First-principles data

| formula | system | functional | remark | result |
|---|---|---|---|---|
| a-In–Ga–Zn–O with cation ratio In:Ga:Zn = 1:1:2 | O atom (neighbours Zn at 1.91 Å (which has 4 O), Zn at 1.93 Å (4 O), In at 2.06 Å (5 O)), undefected host, quenched structure no. 7, broadening width 1 eV, energies corrected to reproduce the experimental peak in ZnO | LAK with a full core hole on r²SCAN geometries | such values missed their lab check; a learned potential made the glass | onset of the O K-edge absorption (where the cross-section reaches 0.25 Mb) 531.36 eV; centroid of the O K-edge absorption (over 528 to 548 eV) 538.66 eV; peak energy of the O K-edge absorption (1st of 4 peaks) 534.2 eV; peak energy of the O K-edge absorption (2nd of 4 peaks) 537.9 eV; peak energy of the O K-edge absorption (3rd of 4 peaks) 541.3 eV; peak energy of the O K-edge absorption (4th of 4 peaks) 547.0 eV |
| a-InGaZnO4 (cooling rate 3 K/ps) | O atom (neighbours Ga at 1.96 Å (which has 5 O), Zn at 2.04 Å (4 O), In at 2.09 Å (5 O), In at 2.47 Å (6 O)), undefected host, quenched structure no. 6, broadening width 1 eV, energies corrected to reproduce the experimental peak in ZnO | LAK with a full core hole on r²SCAN geometries | such values missed their lab check; a learned potential made the glass | onset of the O K-edge absorption (where the cross-section reaches 0.25 Mb) 531.71 eV; centroid of the O K-edge absorption (over 528 to 548 eV) 538.46 eV; peak energy of the O K-edge absorption (1st of 2 peaks) 534.0 eV; peak energy of the O K-edge absorption (2nd of 2 peaks) 537.4 eV |
| a-In–Ga–Zn–O with cation ratio In:Ga:Zn = 1:2:1 | O atom (of a hydroxyl; neighbours Ga at 1.87 Å (which has 4 O), Zn at 2.10 Å (5 O); H at 0.985 Å; 0.98 Å from the defect) at interstitial H (charge +1; as a hydroxyl; nearest metals Ga at 2.4 Å, Ga at 2.8 Å, Ga at 2.8 Å, Zn at 2.8 Å and Ga at 2.9 Å), broadened by 1 eV, energy scale aligned to the experimental peak of ZnO | r²SCAN with half a core hole | such values missed their lab check; a learned potential made the glass; includes a lasting rearrangement of the glass | onset of the O K-edge absorption (where the cross-section reaches 0.25 Mb) 533.88 eV; centroid of the O K-edge absorption (over 528 to 548 eV) 540.25 eV; peak energy of the O K-edge absorption (1st of 2 peaks) 536.7 eV; peak energy of the O K-edge absorption (2nd of 2 peaks) 539.9 eV |
| amorphous Ga2O3 | O atom (neighbours Ga at 1.83 Å (which has 4 O), Ga at 1.89 Å (5 O), Ga at 2.14 Å (5 O); 1.59 Å from the defect) at an O vacancy (charge +2; the missing O was bonded to 3 Ga; nearest metals Ga at 1.4 Å, Ga at 2.0 Å, Ga at 2.3 Å, Ga at 2.7 Å and Ga at 3.3 Å), 1 eV broadening, energy scale calibrated to ZnO's measured peak | r²SCAN with a full core hole | such values missed their lab check; a learned potential made the glass | onset of the O K-edge absorption (where the cross-section reaches 0.25 Mb) 532.06 eV; centroid of the O K-edge absorption (over 528 to 548 eV) 538.88 eV; peak energy of the O K-edge absorption (1st of 4 peaks) 533.6 eV; peak energy of the O K-edge absorption (2nd of 4 peaks) 539.0 eV; peak energy of the O K-edge absorption (3rd of 4 peaks) 541.4 eV; peak energy of the O K-edge absorption (4th of 4 peaks) 544.9 eV |
| amorphous In2O3 | O atom (neighbours In at 2.12 Å (which has 6 O), In at 2.14 Å (6 O), In at 2.16 Å (5 O)), defect-free, quenched sample 6, 1 eV broadening, energy scale calibrated to ZnO's measured peak | r²SCAN with a full core hole | such values missed their lab check; a learned potential made the glass | onset of the O K-edge absorption (where the cross-section reaches 0.25 Mb) 531.25 eV; centroid of the O K-edge absorption (over 528 to 548 eV) 537.87 eV; peak energy of the O K-edge absorption (1st of 2 peaks) 533.1 eV; peak energy of the O K-edge absorption (2nd of 2 peaks) 538.3 eV |
| amorphous In-Ga oxide (In:Ga = 1:2) | O atom (neighbours Ga at 1.81 Å (which has 4 O), Ga at 1.85 Å (4 O), Ga at 1.91 Å (4 O)), defect-free, quenched sample 7, 1 eV broadening, energy scale calibrated to ZnO's measured peak | LAK with a full core hole on r²SCAN geometries | such values missed their lab check; a learned potential made the glass | onset of the O K-edge absorption (where the cross-section reaches 0.25 Mb) 532.95 eV; centroid of the O K-edge absorption (over 528 to 548 eV) 539.00 eV; peak energy of the O K-edge absorption (1st of 3 peaks) 534.4 eV; peak energy of the O K-edge absorption (2nd of 3 peaks) 537.8 eV; peak energy of the O K-edge absorption (3rd of 3 peaks) 546.7 eV |
| a-In–Ga–Zn–O with cation ratio In:Ga:Zn = 2:1:3 | O atom (neighbours Zn at 1.93 Å (which has 4 O), Zn at 1.96 Å (4 O), Zn at 2.00 Å (4 O), In at 2.29 Å (5 O); 2.48 Å from the defect) at an O vacancy (charge +2; the missing O was bonded to 1 In, 1 Ga and 2 Zn; nearest metals Zn at 2.1 Å, Zn at 2.1 Å, In at 2.4 Å, Ga at 2.6 Å and In at 3.0 Å), broadened by 1 eV, energy scale aligned to the experimental peak of ZnO | r²SCAN with half a core hole | such values missed their lab check; a learned potential made the glass | onset of the O K-edge absorption (where the cross-section reaches 0.25 Mb) 531.70 eV; centroid of the O K-edge absorption (over 528 to 548 eV) 538.83 eV; peak energy of the O K-edge absorption (1st of 2 peaks) 536.0 eV; peak energy of the O K-edge absorption (2nd of 2 peaks) 540.3 eV |
| amorphous gallium-zinc oxide (1:5 Ga:Zn) | O atom (neighbours Ga at 1.93 Å (which has 4 O), Zn at 1.99 Å (4 O), Zn at 2.06 Å (5 O), Zn at 2.16 Å (4 O)), undefected host, quenched structure no. 6, broadening width 1 eV, energies corrected to reproduce the experimental peak in ZnO | r²SCAN with a full core hole | such values missed their lab check; a learned potential made the glass | onset of the O K-edge absorption (where the cross-section reaches 0.25 Mb) 532.42 eV; centroid of the O K-edge absorption (over 528 to 548 eV) 538.40 eV; peak energy of the O K-edge absorption (the only peak) 534.6 eV |
| amorphous indium-gallium oxide (1:5 In:Ga) | O atom (neighbours Ga at 1.91 Å (which has 4 O), Ga at 2.00 Å (5 O), In at 2.18 Å (5 O), In at 2.33 Å (6 O)), undefected host, quenched structure no. 5, broadening width 1 eV, energies corrected to reproduce the experimental peak in ZnO | r²SCAN with half a core hole | such values missed their lab check; a learned potential made the glass | onset of the O K-edge absorption (where the cross-section reaches 0.25 Mb) 532.60 eV; centroid of the O K-edge absorption (over 528 to 548 eV) 538.73 eV; peak energy of the O K-edge absorption (1st of 4 peaks) 534.4 eV; peak energy of the O K-edge absorption (2nd of 4 peaks) 537.8 eV; peak energy of the O K-edge absorption (3rd of 4 peaks) 539.2 eV; peak energy of the O K-edge absorption (4th of 4 peaks) 542.8 eV |
| a-In–Ga–Zn–O with cation ratio In:Ga:Zn = 1:4:1 | O atom (neighbours Ga at 1.84 Å (which has 4 O), Ga at 1.87 Å (4 O), Ga at 1.88 Å (4 O); 2.55 Å from the defect) at an O vacancy (charge 0; the missing O was bonded to 3 Ga; nearest metals Ga at 1.4 Å, Ga at 1.7 Å, Ga at 2.4 Å, Ga at 3.5 Å and In at 3.6 Å), broadened by 1 eV, energy scale aligned to the experimental peak of ZnO | r²SCAN with half a core hole | such values missed their lab check; a learned potential made the glass | onset of the O K-edge absorption (where the cross-section reaches 0.25 Mb) 533.36 eV; centroid of the O K-edge absorption (over 528 to 548 eV) 539.27 eV; peak energy of the O K-edge absorption (the only peak) 538.8 eV |
| a-In–Ga–Zn–O with cation ratio In:Ga:Zn = 5:1:3 | O atom (of a hydroxyl; neighbours In at 2.11 Å (which has 6 O), Zn at 2.13 Å (5 O); H at 1.008 Å; 1.01 Å from the defect) at interstitial H (charge +1; as a hydroxyl; nearest metals In at 2.5 Å, In at 2.6 Å, Zn at 2.6 Å, In at 2.7 Å and Zn at 2.7 Å), broadened by 1 eV, energy scale aligned to the experimental peak of ZnO | LAK with a full core hole on r²SCAN geometries | such values missed their lab check; a learned potential made the glass | onset of the O K-edge absorption (where the cross-section reaches 0.25 Mb) 533.04 eV; centroid of the O K-edge absorption (over 528 to 548 eV) 539.40 eV; peak energy of the O K-edge absorption (1st of 4 peaks) 534.6 eV; peak energy of the O K-edge absorption (2nd of 4 peaks) 536.1 eV; peak energy of the O K-edge absorption (3rd of 4 peaks) 538.6 eV; peak energy of the O K-edge absorption (4th of 4 peaks) 540.3 eV |
| a-In–Ga–Zn–O with cation ratio In:Ga:Zn = 1:3:2 | mean spectrum of 8 random O atoms, undefected host, quenched structure no. 7, broadening width 1 eV, energies corrected to reproduce the experimental peak in ZnO | LAK with a full core hole on r²SCAN geometries | such values missed their lab check; a learned potential made the glass | onset of the O K-edge absorption (where the cross-section reaches 0.25 Mb) 532.49 eV; centroid of the O K-edge absorption (over 528 to 548 eV) 538.72 eV; peak energy of the O K-edge absorption (1st of 2 peaks) 534.9 eV; peak energy of the O K-edge absorption (2nd of 2 peaks) 537.5 eV |
| amorphous gallium-zinc oxide (1:2 Ga:Zn) | O atom (neighbours Ga at 1.83 Å (which has 4 O), Zn at 1.91 Å (4 O), Zn at 1.91 Å (4 O)), 1 eV broadening applied, energies calibrated with the experimental ZnO peak, for defect-free quenched realization 7 after reorganising to a lower-energy structure | LAK with a full core hole on r²SCAN geometries | such values missed their lab check; a learned potential made the glass | onset of the O K-edge absorption (where the cross-section reaches 0.25 Mb) 532.09 eV; centroid of the O K-edge absorption (over 528 to 548 eV) 538.75 eV; peak energy of the O K-edge absorption (1st of 2 peaks) 536.5 eV; peak energy of the O K-edge absorption (2nd of 2 peaks) 545.8 eV |
| amorphous In-Zn oxide (In:Zn = 2:1) | O atom (neighbours In at 2.12 Å (which has 5 O), In at 2.13 Å (5 O), In at 2.18 Å (5 O)), defect-free, quenched sample 5, 1 eV broadening, energy scale calibrated to ZnO's measured peak | LAK with a full core hole on r²SCAN geometries | such values missed their lab check; a learned potential made the glass | onset of the O K-edge absorption (where the cross-section reaches 0.25 Mb) 531.55 eV; centroid of the O K-edge absorption (over 528 to 548 eV) 538.07 eV; peak energy of the O K-edge absorption (1st of 2 peaks) 533.1 eV; peak energy of the O K-edge absorption (2nd of 2 peaks) 535.8 eV |
| amorphous indium-gallium oxide (1:1 In:Ga) | O atom (neighbours In at 2.06 Å (which has 5 O), In at 2.06 Å (5 O), In at 2.11 Å (6 O); 2.77 Å from the defect) at an O vacancy (charge 0; the missing O was bonded to 3 In and 1 Ga; nearest metals Ga at 1.5 Å, In at 2.0 Å, In at 2.4 Å, In at 2.5 Å and Ga at 3.5 Å), broadened by 1 eV, energy scale aligned to the experimental peak of ZnO | LAK with a full core hole on r²SCAN geometries | such values missed their lab check; a learned potential made the glass | onset of the O K-edge absorption (where the cross-section reaches 0.25 Mb) 531.35 eV; centroid of the O K-edge absorption (over 528 to 548 eV) 538.31 eV; peak energy of the O K-edge absorption (1st of 2 peaks) 532.6 eV; peak energy of the O K-edge absorption (2nd of 2 peaks) 538.3 eV |
| a-In–Ga–Zn–O with cation ratio In:Ga:Zn = 4:1:1 | O atom (neighbours In at 2.17 Å (which has 6 O), In at 2.19 Å (6 O), In at 2.35 Å (6 O), In at 2.40 Å (5 O); 3.86 Å from the defect) at an O vacancy (charge 0; the missing O was bonded to 4 In; nearest metals In at 1.8 Å, In at 2.0 Å, In at 2.4 Å, In at 2.7 Å and In at 3.6 Å), broadened by 1 eV, energy scale aligned to the experimental peak of ZnO | r²SCAN with a full core hole | such values missed their lab check; a learned potential made the glass; it may ionize in a larger cell | onset of the O K-edge absorption (where the cross-section reaches 0.25 Mb) 531.23 eV; centroid of the O K-edge absorption (over 528 to 548 eV) 537.50 eV; peak energy of the O K-edge absorption (1st of 2 peaks) 533.2 eV; peak energy of the O K-edge absorption (2nd of 2 peaks) 536.9 eV |
| amorphous In-Ga-Zn oxide (In:Ga:Zn = 3:2:1) | O atom (neighbours Ga at 1.85 Å (which has 5 O), In at 2.11 Å (6 O), In at 2.20 Å (6 O)), defect-free, quenched sample 7, 1 eV broadening, energy scale calibrated to ZnO's measured peak | r²SCAN with half a core hole | such values missed their lab check; a learned potential made the glass | onset of the O K-edge absorption (where the cross-section reaches 0.25 Mb) 531.23 eV; centroid of the O K-edge absorption (over 528 to 548 eV) 538.83 eV; peak energy of the O K-edge absorption (1st of 3 peaks) 534.1 eV; peak energy of the O K-edge absorption (2nd of 3 peaks) 535.5 eV; peak energy of the O K-edge absorption (3rd of 3 peaks) 538.2 eV |
| amorphous indium-zinc oxide (1:1 In:Zn) | O atom (neighbours Zn at 1.95 Å (which has 4 O), Zn at 1.96 Å (4 O), In at 2.10 Å (3 O), In at 2.51 Å (5 O); 2.86 Å from the defect) at an O vacancy (charge 0; the missing O was bonded to 1 In and 2 Zn; nearest metals In at 1.2 Å, Zn at 1.8 Å, Zn at 1.8 Å, In at 3.4 Å and Zn at 3.5 Å), broadened by 1 eV, energy scale aligned to the experimental peak of ZnO | r²SCAN with half a core hole | such values missed their lab check; a learned potential made the glass | onset of the O K-edge absorption (where the cross-section reaches 0.25 Mb) 531.38 eV; centroid of the O K-edge absorption (over 528 to 548 eV) 538.45 eV; peak energy of the O K-edge absorption (1st of 5 peaks) 532.6 eV; peak energy of the O K-edge absorption (2nd of 5 peaks) 534.2 eV; peak energy of the O K-edge absorption (3rd of 5 peaks) 536.9 eV; peak energy of the O K-edge absorption (4th of 5 peaks) 543.3 eV |
| amorphous gallium-zinc oxide (2:1 Ga:Zn) | O atom (of a hydroxyl; neighbours Ga at 1.89 Å (which has 5 O), Zn at 1.95 Å (4 O); H at 0.968 Å; 0.97 Å from the defect) at interstitial H (charge +1; as a hydroxyl; nearest metals Zn at 2.4 Å, Ga at 2.4 Å, Ga at 2.6 Å, Zn at 2.6 Å and Ga at 2.8 Å), broadened by 1 eV, energy scale aligned to the experimental peak of ZnO | r²SCAN with a full core hole | such values missed their lab check; a learned potential made the glass; includes a lasting rearrangement of the glass | onset of the O K-edge absorption (where the cross-section reaches 0.25 Mb) 534.08 eV; centroid of the O K-edge absorption (over 528 to 548 eV) 539.58 eV; peak energy of the O K-edge absorption (1st of 2 peaks) 537.1 eV; peak energy of the O K-edge absorption (2nd of 2 peaks) 542.9 eV |
| a-In–Ga–Zn–O with cation ratio In:Ga:Zn = 2:3:1 | O atom (neighbours Ga at 2.04 Å (which has 5 O), In at 2.13 Å (5 O), Ga at 2.17 Å (5 O), In at 2.18 Å (5 O)), 1 eV broadening applied, energies calibrated with the experimental ZnO peak, for defect-free quenched realization 6 after reorganising to a lower-energy structure | r²SCAN with half a core hole | such values missed their lab check; a learned potential made the glass | onset of the O K-edge absorption (where the cross-section reaches 0.25 Mb) 531.85 eV; centroid of the O K-edge absorption (over 528 to 548 eV) 538.87 eV; peak energy of the O K-edge absorption (1st of 2 peaks) 533.7 eV; peak energy of the O K-edge absorption (2nd of 2 peaks) 539.4 eV |
| amorphous indium-zinc oxide (1:5 In:Zn) | O atom (neighbours Zn at 2.00 Å (which has 4 O), Zn at 2.11 Å (4 O), In at 2.15 Å (6 O), In at 2.21 Å (5 O)), undefected host, quenched structure no. 5, broadening width 1 eV, energies corrected to reproduce the experimental peak in ZnO | LAK with a full core hole on r²SCAN geometries | such values missed their lab check; a learned potential made the glass | onset of the O K-edge absorption (where the cross-section reaches 0.25 Mb) 531.41 eV; centroid of the O K-edge absorption (over 528 to 548 eV) 538.14 eV; peak energy of the O K-edge absorption (1st of 2 peaks) 533.5 eV; peak energy of the O K-edge absorption (2nd of 2 peaks) 537.9 eV |
| amorphous indium-zinc oxide (5:1 In:Zn) | O atom (neighbours Zn at 1.95 Å (which has 5 O), Zn at 2.04 Å (5 O), In at 2.18 Å (5 O), In at 2.24 Å (6 O)), 1 eV broadening applied, energies calibrated with the experimental ZnO peak, for defect-free quenched realization 5 after reorganising to a lower-energy structure | r²SCAN with half a core hole | such values missed their lab check; a learned potential made the glass | onset of the O K-edge absorption (where the cross-section reaches 0.25 Mb) 532.10 eV; centroid of the O K-edge absorption (over 528 to 548 eV) 538.47 eV; peak energy of the O K-edge absorption (1st of 3 peaks) 534.8 eV; peak energy of the O K-edge absorption (2nd of 3 peaks) 536.8 eV; peak energy of the O K-edge absorption (3rd of 3 peaks) 545.7 eV |
| amorphous indium-zinc oxide (1:2 In:Zn) | O atom (neighbours Zn at 1.97 Å (which has 4 O), Zn at 2.02 Å (4 O), Zn at 2.12 Å (5 O), In at 2.44 Å (6 O)), undefected host, quenched structure no. 3, broadening width 1 eV, energies corrected to reproduce the experimental peak in ZnO | r²SCAN with a full core hole | such values missed their lab check; a learned potential made the glass | onset of the O K-edge absorption (where the cross-section reaches 0.25 Mb) 531.33 eV; centroid of the O K-edge absorption (over 528 to 548 eV) 538.25 eV; peak energy of the O K-edge absorption (1st of 3 peaks) 533.2 eV; peak energy of the O K-edge absorption (2nd of 3 peaks) 538.5 eV; peak energy of the O K-edge absorption (3rd of 3 peaks) 547.3 eV |
| amorphous indium-gallium oxide (3:1 In:Ga) | O atom (neighbours In at 2.13 Å (which has 6 O), In at 2.21 Å (6 O), In at 2.31 Å (6 O), In at 2.64 Å (7 O)), undefected host, quenched structure no. 8, broadening width 1 eV, energies corrected to reproduce the experimental peak in ZnO | LAK with a full core hole on r²SCAN geometries | such values missed their lab check; a learned potential made the glass | onset of the O K-edge absorption (where the cross-section reaches 0.25 Mb) 531.32 eV; centroid of the O K-edge absorption (over 528 to 548 eV) 537.79 eV; peak energy of the O K-edge absorption (1st of 2 peaks) 533.0 eV; peak energy of the O K-edge absorption (2nd of 2 peaks) 536.0 eV |
| amorphous In-Ga-Zn oxide (In:Ga:Zn = 2:1:1) | O atom (neighbours Zn at 1.91 Å (which has 4 O), In at 2.09 Å (5 O), In at 2.16 Å (6 O), Ga at 2.31 Å (4 O); 2.34 Å from the defect) at an O vacancy (charge 0; the missing O was bonded to 1 In, 1 Ga and 2 Zn; nearest metals In at 1.5 Å, Ga at 1.8 Å, Zn at 1.8 Å, Zn at 2.8 Å and Ga at 3.7 Å), 1 eV broadening, energy scale calibrated to ZnO's measured peak | r²SCAN with a full core hole | such values missed their lab check; a learned potential made the glass | onset of the O K-edge absorption (where the cross-section reaches 0.25 Mb) 531.48 eV; centroid of the O K-edge absorption (over 528 to 548 eV) 538.47 eV; peak energy of the O K-edge absorption (1st of 3 peaks) 533.6 eV; peak energy of the O K-edge absorption (2nd of 3 peaks) 535.4 eV; peak energy of the O K-edge absorption (3rd of 3 peaks) 539.9 eV |
| amorphous In-Ga-Zn oxide (In:Ga:Zn = 3:1:1) | O atom (neighbours Ga at 1.85 Å (which has 5 O), In at 2.09 Å (5 O), In at 2.21 Å (6 O)), defect-free, quenched sample 7, 1 eV broadening, energy scale calibrated to ZnO's measured peak | r²SCAN with half a core hole | such values missed their lab check; a learned potential made the glass | onset of the O K-edge absorption (where the cross-section reaches 0.25 Mb) 531.24 eV; centroid of the O K-edge absorption (over 528 to 548 eV) 538.84 eV; peak energy of the O K-edge absorption (1st of 3 peaks) 533.0 eV; peak energy of the O K-edge absorption (2nd of 3 peaks) 538.4 eV; peak energy of the O K-edge absorption (3rd of 3 peaks) 545.9 eV |